Calculated properties

Task: estimate the LC-ωPBE-D3(BJ)/SMD//B3LYP-D4 with no outer waters result for the aqueous conversion of [NiCl3(OH)(H2O)]²⁻ (distorted trigonal bipyramidal, triplet) to [NiCl3(OH)(H2O)2]²⁻ (octahedral, triplet) (balanced with H2O(l)) (remark: not checked against measurements; a species may have a lower form).
Answer: standard Gibbs energy change at 25 °C 24.9 kJ/mol

Q: What does PBE0-D3(BJ)/SMD//B3LYP-D4 with no outer waters give for the aqueous conversion of [Hg(C2H5NO2)(OH)]⁺ (distorted T-shaped, singlet, ligand bound by 1 amine N and 1 carboxyl O, protonated at carboxyl O) to [Hg(C2H5NO2)(OH)]⁺ (linear, singlet, ligand bound by 1 carboxyl O, protonated at amine N) (ligand, in any protonation state: glycinate) (remark: not checked against measurements)?
A: The standard Gibbs energy change at 25 °C is 1.5 kJ/mol.

Q: What does ωB97M-V/SMD//B3LYP-D4 with no outer waters give for the aqueous conversion of [Al(C2H6O2)(H2O)5]³⁺ (octahedral, singlet, ligand bound by 1 alcohol OH, protonated at alcohol O and coordinated alcohol O) to [Al(C2H6O2)(H2O)4]³⁺ (octahedral, singlet, ligand bound by 2 alcohol OH, protonated at coordinated alcohol O ×2) (balanced by liquid water; ligand, in any protonation state: ethylene glycol) (remark: not checked against measurements)?
A: The standard Gibbs energy change at 25 °C is 6.9 kJ/mol.

Task: estimate the PBE0-D3(BJ)/SMD//B3LYP-D4 with no outer waters result for the aqueous conversion of [Cu(C2O4)(OH)(H2O)2]⁻ (square pyramidal, doublet, ligand bound by 2 carboxyl O) to [Cu(C2O4)(OH)(H2O)]⁻ (square planar, doublet, ligand bound by 2 carboxyl O) (balanced by liquid water; ligand, in any protonation state: oxalate) (remark: not checked against measurements).
Answer: standard Gibbs energy change at 25 °C -9.0 kJ/mol

Task: estimate the ωB97M-V/SMD//B3LYP-D4 with no outer waters result for the aqueous conversion of [Cd(C4H4O6)(H2O)5] (capped trigonal prismatic, singlet, ligand bound by 1 alcohol OH and 1 carboxyl O, protonated at alcohol O and coordinated alcohol O) to [Cd(C4H4O6)(H2O)3] (octahedral, singlet, ligand bound by 1 alcohol OH and 2 carboxyl O, protonated at alcohol O and coordinated alcohol O) (balanced by liquid water; ligand, in any protonation state: L-tartrate) (remark: not checked against measurements).
Answer: standard Gibbs energy change at 25 °C -14.8 kJ/mol

Q: What does ωB97M-V/SMD//B3LYP-D4 with 12 explicit outer waters and a learned potential's vibrations give for the aqueous conversion of [Cu(C3H4N2)2(H2O)4]²⁺ (octahedral, doublet, ligand bound by 2 ring N, protonated at ring N ×2) to [Cu(C3H4N2)2(H2O)3]²⁺ (square pyramidal, doublet, ligand bound by 2 ring N, protonated at ring N ×2) (balanced by liquid water; ligand, in any protonation state: pyrazole) (remark: not checked against measurements; unsure by about 10 kJ/mol)?
A: The standard Gibbs energy change at 25 °C is 8.0 kJ/mol.

Task: estimate the LC-ωPBE-D3(BJ)/SMD//B3LYP-D4 with no outer waters result for the aqueous conversion of [Ta(O2)3(H2O)2]⁻ (distorted dodecahedral, singlet, ligand bound by 6 O) to [Ta(H2O2)(O2)2(OH)2]⁻ (pentagonal bipyramidal, singlet, ligand bound by 4 O and 1 OH, protonated at O and coordinated O) (balanced by liquid water; ligand, in any protonation state: peroxide) (remark: not checked against measurements).
Answer: standard Gibbs energy change at 25 °C 4.3 kJ/mol

Q: What does r²SCAN-D4/SMD//B3LYP-D4 with no outer waters give for the aqueous conversion of [Cd(C2H7NO)(H2O)4]²⁺ (octahedral, singlet, ligand bound by 1 alcohol OH and 1 amine N, protonated at coordinated alcohol O) to [Cd(C2H7NO)(H2O)5]²⁺ (octahedral, singlet, ligand bound by 1 amine N, protonated at alcohol O) (balanced by liquid water; ligand, in any protonation state: ethanolamine) (remark: not checked against measurements)?
A: The standard Gibbs energy change at 25 °C is 12.9 kJ/mol.

Q: What does r²SCAN-D4/SMD//B3LYP-D4 with no outer waters give for the aqueous conversion of [Ti(C6H5O7)(OH)3]²⁻ (distorted octahedral, singlet, ligand bound by 1 alcohol O and 2 carboxyl O, protonated at carboxyl O) to [Ti(C6H5O7)(OH)3]²⁻ (octahedral, singlet, ligand bound by 1 alcohol OH and 2 carboxyl O, protonated at coordinated alcohol O) (ligand, in any protonation state: citrate) (remark: not checked against measurements)?
A: The standard Gibbs energy change at 25 °C is 3.7 kJ/mol.

Task: estimate the r²SCAN-D4/SMD//B3LYP-D4 with no outer waters result for the aqueous conversion of [Ta(NH2O)(OH)4(H2O)] (distorted pentagonal bipyramidal, singlet, ligand bound by 1 O on N and 1 amine N) to [Ta(NH2OH)(OH)5] (octahedral, singlet, ligand bound by 1 O on N, protonated at amine N) (balanced by liquid water; ligand, in any protonation state: hydroxylamine) (remark: not checked against measurements).
Answer: standard Gibbs energy change at 25 °C 12.7 kJ/mol

Q: What does ωB97M-V/SMD//B3LYP-D4 with 12 explicit outer waters and a learned potential's vibrations give for the aqueous conversion of [La(C2H4NO2)(H2O)8]²⁺ (tricapped trigonal prismatic, singlet, ligand bound by 1 carboxyl O) to [La(C2H4NO2)(H2O)7]²⁺ (dodecahedral, singlet, ligand bound by 1 carboxyl O) (balanced by liquid water; ligand, in any protonation state: glycinate) (remark: not checked against measurements; unsure by about 10 kJ/mol)?
A: The standard Gibbs energy change at 25 °C is 4.0 kJ/mol.

Task: estimate the ωB97M-V/SMD//B3LYP-D4 with 12 explicit outer waters and a learned potential's vibrations result for the aqueous conversion of [Cu(C4H4O4)(H2O)5] (octahedral, doublet, ligand bound by 1 carboxyl O) to [Cu(C4H4O4)(H2O)2] (square planar, doublet, ligand bound by 2 carboxyl O) (balanced by liquid water; ligand, in any protonation state: succinate) (remark: not checked against measurements; unsure by about 10 kJ/mol).
Answer: standard Gibbs energy change at 25 °C 28.0 kJ/mol